Computed values

ωB97M-V without VV10//ωB97X-D3(BJ) gives gaseous SeCl(OiPr) (name: chloro(isopropoxo)selenium) (remark: not checked against measurements) an electronic contribution to the mean static polarizability of 12.8 Å³. optB88-vdW//rev-vdW-DF2 predicts that the reaction Al(N(CH3)2)(iPr-amd)* → Al(iPr-amd)* + N(CH3)2* on Al/Co-terminated CoAl(110) (iPr-amd: N,N'-diisopropylacetamidinate) (remark: this method puts whole depositions too far uphill) has an energy of reaction with all species adsorbed separately of 0.25 eV. ωB97X-D3(BJ) gives the product complex of the gas-phase silylation Al(CH3CH(CH3)O)(CH3)2 + Si2H6 → Al(SiH3)(CH3)2 + SiH3OCH(CH3)2 (singlet) a S − S(separated reactants) at 298 K and 1 bar of -175.2 J/(mol K) and a Hirshfeld charge of the first reactant fragment of 0.01 e. optB88-vdW//rev-vdW-DF2 gives AlH(CH3)* → AlH* + CH3* on Al/Ni-terminated NiAl(110) (remark: the same calculation in rev-vdW-DF2 missed its lab check) an activation energy from the adsorbed reactant of 0.96 eV. r2SCAN+rVV10//rev-vdW-DF2 predicts that the decomposition of surface-bound Al(CH3)F2 to surface-bound Al(CH3)F and fluorine adatom on Ru(0001) (remark: the same calculation in rev-vdW-DF2 missed its lab check) has an activation energy from the adsorbed reactant of 1.01 eV and an apparent activation barrier, referenced to the gas-phase reactant of -0.82 eV. TASK gives a Se vacancy near the interface of h-BN on monolayer WSe2 (1.6 Å into the monolayer WSe2 from interface 2, at a site bonded to 3 W) (remark: one site in one model; includes a wider rearrangement of the stack; not converged with the cell's size; the same calculation in HSE06 missed its lab check) an effective correlation energy U (negative for negative-U behavior), charge state -1 of 0.82 eV. PBEsol + Landauer transport gives the bcc Mo(110) / 9 atomic planes of O-terminated monoclinic MoO2(010) / hcp Ru(0001) junction (listed from the bottom up, matched at 23:6:27 surface cells, strained by up to 4%, each crystal's close-packed rows turned from the last one's by 5° then 24°) (remark: the same calculation in r2SCAN missed its lab check on sharp joins of pure metals; an idealized interface; a layer is distorted or partly rebuilt; its magnetic state is unsure; a lower structure may exist) a spin-up areal resistance of 6.73 fΩ m² and a spin-down areal resistance of 6.73 fΩ m². PBE0-D3(BJ)//ωB97X-D3(BJ) predicts that electron-impact ion-pair formation from gas-phase TiOCl giving TiO⁺ and Cl⁻ (remark: not checked against measurements) has a minimum energy thermochemically required for the reaction at 0 K of 7.96 eV. r2SCAN+rVV10//rev-vdW-DF2 predicts that the reaction SiBr3N(CH3)2* → N(CH3)2* + SiBr3* on Si-terminated C54-TiSi2(111) (remark: not checked against measurements) has an energy of reaction with all species adsorbed separately of -0.62 eV. unimolecular rate theory on ωB97M-V//PBE0-D3(BJ) gives gaseous SiClI3 (10 Pa in 100 Pa of N2) (remark: this method missed its lab check on main-group rates) a log10 of the upper limit to the total single-step unimolecular decomposition rate in s⁻¹ at 100 °C of -21.6, a log10 of the upper limit to the total single-step unimolecular decomposition rate in s⁻¹ at 200 °C of -14.1, a log10 of the upper limit to the total single-step unimolecular decomposition rate in s⁻¹ at 300 °C of -9.3, a log10 of the upper limit to the total single-step unimolecular decomposition rate in s⁻¹ at 400 °C of -6.1 and a temperature for an upper-limit total one-step unimolecular decomposition rate of 0.01 s⁻¹ of 600 °C. DFT-r2SCAN gives an O atom (bonded to 2 Ga and 1 Zn; 2.99 Å from the defect) at interstitial H (charge -1; as a hydroxyl; nearest metals Ga at 2.2 Å, Zn at 2.3 Å, Ga at 2.7 Å, Ga at 2.7 Å and In at 3.0 Å) in amorphous InGaZnO4 (remark: such values missed their lab check; a learned potential made the glass; metals trap two of the electrons, and in HSE06 such forms are almost never as stable as charge +1) a ¹⁷O quadrupole coupling constant (C_Q) of 3.28 MHz and an asymmetry η_Q of the quadrupole coupling tensor of 0.78. RPBE//r2SCAN+rVV10 gives the reaction AlCl3* → Al vacancy + AlCl3(g) at a top Al atom (originally bonded to 5 F) on amorphous AlF3 (1.39 nm² cell) (remark: not checked against measurements; a state may be metastable; one site of one small amorphous model) an E_des(etch product) of 1.24 eV. DFT-r2SCAN predicts that diffusion of the W vacancy along the (114)[1-10] symmetric tilt grain boundary in C11b WSi2 (remark: not checked against measurements) has an energy change on moving the defect from bulk WSi2 to the boundary (negative if energetically favourable) of -1.48 eV. LAK on r2SCAN geometries gives a Zn atom (with a share of the trapped electrons; neighbours O at 1.98, 2.04 and 2.04 Å; nearest metal Zn at 2.49 Å; 1.51 Å from the defect) at an O vacancy (charge 0; the missing O was bonded to 4 Zn; nearest metals Zn at 1.5 Å, Zn at 1.5 Å, Zn at 1.8 Å, Ga at 2.9 Å and Zn at 3.0 Å) in amorphous Ga-Zn oxide (Ga:Zn = 1:2) (remark: such values missed their lab check; a learned potential made the glass) a ⁶⁷Zn quadrupole coupling C_Q (eQV_zz/h) of 9.0 MHz and an asymmetry η_Q of the quadrupole coupling tensor of 0.54. rev-vdW-DF2 gives substitutional W on the Mo site next to Te vacancy in freestanding 2H-MoTe2 monolayer (remark: a lower bound, as the guest's own compounds aren't counted; not checked against measurements) a ΔE_f, neutral charge state, Mo-rich, W supplied by bcc W of 2.67 eV and a ΔE_f, neutral charge state, Te-rich, W supplied by bcc W of 2.41 eV. PBE0-D3(BJ)/SMD//B3LYP-D4 predicts that Si–Si bond rupture in aqueous medium with OH⁻ as the etching species (silicon represented by the cluster SiH(OH)2–SiH3) (3 further explicit waters, etchant at 1 mol/L, associative path) (remark: this method missed its lab check) has a ΔG_PC relative to isolated reactants (T = 25 °C) of -107.1 kJ mol⁻¹. DFT-r2SCAN gives an O atom (neighbours In at 2.07 Å (which has 5 O), In at 2.17 Å (6 O), In at 2.24 Å (6 O); 2.66 Å from the defect) at an O vacancy (charge +2; the missing O was bonded to 4 In; nearest metals In at 2.1 Å, In at 2.2 Å, In at 2.3 Å, In at 2.7 Å and In at 3.5 Å) in amorphous In2O3 (remark: such values missed their lab check; a learned potential made the glass; the structure isn't a minimum in HSE06; includes a lasting rearrangement of the glass) a ¹⁷O quadrupole coupling constant (C_Q) of 4.35 MHz and an asymmetry η_Q of the quadrupole coupling tensor of 0.71. r2SCAN on HSE06 geometries predicts that interstitial Ga (Ga_i) in wurtzite gallium nitride [P63mc] (charge +2, spin 1/2, about C3v symmetry, nucleus: N with 4 Ga at 1.95 to 1.97 Å, 2.73 Å from the atom with the most spin, mean of 3 alike) (remark: in a test radical the isotropic part was over 25% off the all-electron value) has an isotropic hyperfine parameter A_iso of ¹⁴N of 35.3 MHz and a nitrogen-14 anisotropic hyperfine parameter (A∥ − a)/2 of 3.89 MHz. r2SCAN ΔSCF on r2SCAN+rVV10 geometries predicts that a Br atom (bonded to Hf; accepting an H bond from O; one of 4 alike) of intact adsorbed HfBr4 on α-cristobalite SiO2(101) surface with 4.9 single silanol groups per nm² (coverage 0.61 per nm²) (remark: not checked against measurements) has a Br 3d5/2 binding energy shift relative to Br bonded to Hf in gas-phase HfBr4 of -1.67 eV, a Br 3d5/2 BE shift, initial-state part (reference: Br bonded to Hf in gas-phase HfBr4) of -0.94 eV and a Br 3d5/2 final-state shift (screening part only) vs. Hf-bonded Br in HfBr4(g) of -0.73 eV. ωB97M-V/SMD//B3LYP-D4 predicts that the aqueous cleavage of the Si-O bond of Si(CH(CH3)2)(OH)2-OSiH3 (a cluster model of a low-k film or a silane's monolayer) by HF (3 further explicit waters, etchant at 1 mol/L, associative path) (remark: this method missed its lab check) has a Gibbs free energy of the reactant complex relative to the separated reactants at 25 °C of 20.8 kJ mol⁻¹, a Gibbs free energy difference ΔG at 25 °C of transition state 1 (Si-F formation accompanied by H transfer) with respect to the sum of the isolated reactants of 65.5 kJ mol⁻¹, a Gibbs free energy of the first intermediate (adduct) relative to the separated reactants at 25 °C of 62.7 kJ mol⁻¹, a Gibbs free energy of the second intermediate (adduct) relative to the separated reactants at 25 °C of 47.0 kJ mol⁻¹, a Gibbs free energy change from the isolated reactants to transition state 3 (silicon–oxygen bond scission) at 25 °C of 47.8 kJ mol⁻¹ and a ΔG_PC relative to isolated reactants (T = 25 °C) of 12.3 kJ mol⁻¹. PBEsol on r2SCAN+rVV10 geometries predicts that an isolated slab with 6 metal-atom layers built from bulk ferroelectric Pca21 Hf0.5Zr0.5O2 in the (001) orientation (polar axis c, Hf and Zr in alternate planes, with 3 H2O taken up on each face per 26 Å² cell, faces named by its polarization as cut) (remark: not checked against measurements) has an energy of the uncleaved crystal above the bulk monoclinic phase (space group P21/c) of 55.8 meV per cation. rev-vdW-DF2 gives N on an outer site of S in free-standing monolayer TiS3 (remark: a carrier spreads over the cell; such values missed their lab check) a (0/1+) donor level above the valence band of -0.58 eV, a (0/1+) donor level below the conduction band of 0.88 eV, an ε(+1/0) vs. vacuum of -6.16 eV, a (1-/0) acceptor level above the valence band of 0.29 eV, a (1-/0) acceptor level below the conduction band of 0.01 eV and an ε(0/-1) vs. vacuum of -5.29 eV. optB88-vdW gives body-centered cubic vanadium (remark: has imaginary modes) a relative change in optimized cell volume vs. vdW-DF2-B86R (rev-vdW-DF2) of 0.9 %. r2SCAN+rVV10 gives a regular Si-O bond near the boundary between an amorphous SiO2 layer and its amorphous InGaZnO4 underlayer (model 2) (2.1 Å into the amorphous SiO2 from interface 1, total charge 0, reaction: Si-O + a free H atom → Si• + H-O) (remark: one path at one site in one model; an end point may not be fully relaxed; a higher saddle may be missing; more than one step, with one saddle converged; not checked against measurements) an E_a,fwd of 0.83 eV. r2SCAN+rVV10 predicts that the reaction Si-O + HF → Si-F + H-O of one molecule with one Si-O bond in a-Si2N2O (at one 1.61 Å bond picked as typical, with the attacked Si bonded to 3 O and 1 N, and the leaving O to 2 Si at an angle of 122° to the bond) (remark: a learned potential made the glass; the attacked bond doesn't fully break) has a zero-point energy correction to the reaction energy (relative to the free gas and the empty glass) of 0.09 eV. r2SCAN-D4//PBE0-D3(BJ) gives the gas-phase reaction Al(iPr-amd)(CH3)2 → Al(CH3)3 + CH3CH(CH3)NCNCH(CH3)CH3 (iPr-amd: N,N'-diisopropylacetamidinate) (remark: the same calculation in ωB97M-V missed its lab check on main-group barriers; the saddle lies below the separated products; a bond opens before this saddle, over an unknown barrier) an activation enthalpy at 298 K (one step) of 228.8 kJ mol⁻¹. r2SCAN+rVV10 gives the 16-formula-unit anatase TiO2 cell containing 1 substitutional Mg_Ti and 2 interstitial H_i (lowest arrangement found, stress-free, space group P1) (remark: not checked against measurements) a mean bond distance around Ti of 1.944 angstrom, a Ti effective coordination number of 5.9, a mean bond distance around Mg of 2.015 angstrom, a Mg effective coordination number of 5.9, a mean bond distance around H of 0.977 angstrom and a H effective coordination number of 1. scalar-relativistic r2SCAN gives an isolated system of one neutral sulfur atom and one neutral krypton atom (lowest electronic state found, relative to the separate atoms) (remark: not checked against measurements) an interaction energy ΔE_int at 1.8 Å of 3.694 eV, an interaction energy ΔE_int at 2 Å of 1.764 eV, an interaction energy ΔE_int at 2.2 Å of 1.169 eV, an interaction energy ΔE_int at 2.4 Å of 0.942 eV, an interaction energy ΔE_int at 2.6 Å of 0.445 eV and an interaction energy ΔE_int at 2.8 Å of 0.194 eV. DFT-r2SCAN predicts that the 84 O atoms in amorphous multicomponent oxide with In, Ga and Zn cations in a mole ratio of 1:1:4 (defect-free, quenched sample 4) (remark: not checked against measurements; a learned potential made the glass) has a mean initial-state ΔE_B(O 1s) of the 7 atoms bonded to 1 In, 1 Ga and 1 Zn (vs. mean of all O) of -0.21 eV, a mean initial-state ΔE_B(O 1s) of the 7 atoms bonded to 1 In, 1 Ga and 2 Zn (vs. mean of all O) of 0.26 eV, an initial-state ΔBE(O 1s), avg. of the 16 atoms bonded to 1 In + 3 Zn vs. avg. of all O of -0.06 eV and a mean O 1s core-level binding-energy shift in the initial-state approximation for the 12 sites bonded to 4 Zn, with respect to the mean of all O sites of -0.13 eV. DFT-r2SCAN gives an O vacancy near the monoclinic-HfO2(001)/amorphous-SiO2 interface (3.5 Å into the amorphous SiO2 from interface 2, at a site bonded to 2 Si) (remark: one site in one model; a metastable level in HSE06; includes a wider rearrangement of the stack; the same calculation in HSE06 missed its lab check) a thermodynamic transition level ε(+2/+1) referenced to the valence band maximum of monoclinic HfO2 of 2.00 eV. r2SCAN+rVV10 gives In/Ta co-substituted Pca2₁ HfO2 (In on 6.25% of cation sites, Ta on 6.25% of cation sites) (stress-free, one quasi-random Hf28In2Ta2O64 cell) a mass density ρ of 10.373 g/cm³ and an effective polar optical phonon frequency of 309 cm-1. ωB97M-V//ωB97X-D3(BJ) predicts that gaseous GaEtCl⁻ (anion of: chloro(ethyl)gallium) has a multiplicity of the most stable spin state of 1.